DFT results

compound, symmetry, method, remark, result, expt.
Fe1 Mo1 O4, "F-43m, cubic", PBE, -, maximum local magnetic moment 3.19 μB; magnetization 0.30 T; absolute spin polarisation at the Fermi level 100 %; energy of the lowest non-ferromagnetic order relative to the ferromagnetic state 39 meV per magnetic atom, -
layered perovskite K2NiF4, -, r2SCAN, -, maximum local magnetic moment 1.69 μB; magnetization 0.00 T; energy of the lowest non-ferromagnetic order relative to the ferromagnetic state -79 meV per magnetic atom, "ordered moment 2 μB (K2NiF4 type, for Ni)"
Au1 Gd1, "Cmcm, orthorhombic", r2SCAN, -, maximum local magnetic moment 7.14 μB; magnetization 0.00 T; absolute spin polarisation at the Fermi level 0.0 %; energy of the lowest non-ferromagnetic order relative to the ferromagnetic state -19 meV per magnetic atom, -
CsMnFe2Se4, P2, r2SCAN, -, maximum local magnetic moment 4.01 μB; magnetization 0.00 T; energy of the lowest non-ferromagnetic order relative to the ferromagnetic state -379 meV per magnetic atom, -
Cr1 Ge1 Ru1 Ti1, "F-43m, cubic", PBE, -, maximum local magnetic moment 1.89 μB; magnetization 0.41 T; absolute spin polarisation at the Fermi level 96 %; energy of the lowest non-ferromagnetic order relative to the ferromagnetic state 44 meV per magnetic atom, -
Fe3 O4, "C2/m, monoclinic", r2SCAN+U, -, maximum local magnetic moment 3.89 μB; magnetization 0.00 T; energy of the lowest non-ferromagnetic order relative to the ferromagnetic state -98 meV per magnetic atom, "Fe3 O4 (Fd-3m): ordered moment 3.82 μB (single crystal, for Fe, 298 K, A (tetrahedral) site, 1.2% Ti, room temperature uncertain); Fe3 O4 (spinel, Fd-3m): saturation magnetisation 0.599 T (300 K)"
Bi1 Fe1 O3, "Pcca, orthorhombic", HSE06, -, maximum local magnetic moment 3.78 μB; magnetization 0.00 T; energy of the lowest non-ferromagnetic order relative to the ferromagnetic state -173 meV per magnetic atom, "Bi1 Fe1 O3 (R3c): ordered moment 3.8 μB (for Fe, approximate), saturation magnetisation 0.0146 T (nanostructure, 300 K, weak ferromagnetism, nanocrystalline film, from hysteresis loop)"
Fe3 Rh2 Y1, "P6/mmm, hexagonal", PBE, -, maximum local magnetic moment 2.57 μB; magnetization 0.00 T; absolute spin polarisation at the Fermi level 0.0 %; energy of the lowest non-ferromagnetic order relative to the ferromagnetic state -53 meV per magnetic atom, -
K1 O4 V2, "Pmmn, orthorhombic", r2SCAN, the magnetic order is undecided, maximum local magnetic moment 1.21 μB; magnetization 0.37 T; absolute spin polarisation at the Fermi level 100 %; energy of the lowest non-ferromagnetic order relative to the ferromagnetic state 0.0 meV per magnetic atom, -
CoMnS2, Pna21, r2SCAN+rVV10, -, maximum local magnetic moment 4.05 μB; magnetization 0.30 T; energy of the lowest non-ferromagnetic order relative to the ferromagnetic state -236 meV per magnetic atom, -
Fe6InGaH2, Fm-3m, r2SCAN, -, maximum local magnetic moment 2.46 μB; magnetization 1.64 T; absolute spin polarisation at the Fermi level 3 %; energy of the lowest non-ferromagnetic order relative to the ferromagnetic state 148 meV per magnetic atom, -
Cr2 K1 Na1 O4, "R-3m, rhombohedral", r2SCAN+U, -, maximum local magnetic moment 2.46 μB; magnetization 0.00 T; energy of the lowest non-ferromagnetic order relative to the ferromagnetic state -8 meV per magnetic atom, -
Pd1 Te1 V1, "I-4m2, tetragonal", r2SCAN, -, maximum local magnetic moment 2.55 μB; magnetization 0.00 T; absolute spin polarisation at the Fermi level 0.0 %; energy of the lowest non-ferromagnetic order relative to the ferromagnetic state -42 meV per magnetic atom, -
Al1 Cr1 Li2 O4, "C2/m, monoclinic", r2SCAN+U, -, maximum local magnetic moment 2.41 μB; magnetization 0.00 T; energy of the lowest non-ferromagnetic order relative to the ferromagnetic state -40 meV per magnetic atom, -
Cr1 F8 Ta1, "C2/c, monoclinic", r2SCAN+U, the magnetic order is undecided, maximum local magnetic moment 2.42 μB; magnetization 0.21 T; energy of the lowest non-ferromagnetic order relative to the ferromagnetic state 0.0 meV per magnetic atom, -
Br1 Cl1 Fe1, "P2/m, monoclinic", r2SCAN+rVV10, -, maximum local magnetic moment 3.55 μB; magnetization 0.00 T; energy of the lowest non-ferromagnetic order relative to the ferromagnetic state -47 meV per magnetic atom, -